{"compound": "pre-reaction complex of the gas-phase ligand exchange TiH3Br + AlH3 → TiH4 + AlH2Br", "system": "spin-zero state", "method": "ωB97X-D3(BJ)", "Ti–Br distance (bond broken in the reaction) [Å]": 2.34, "MBO(Ti–Br) for the bond broken during the reaction": 1.10, "Al–H distance (bond broken in the reaction) [Å]": 1.68, "MBO(Al–H) for the bond broken during the reaction": 0.59, "r_Ti–H (bond formed during the reaction) [Å]": 1.90, "Ti-H Mayer bond order (bond formed by the reaction)": 0.38}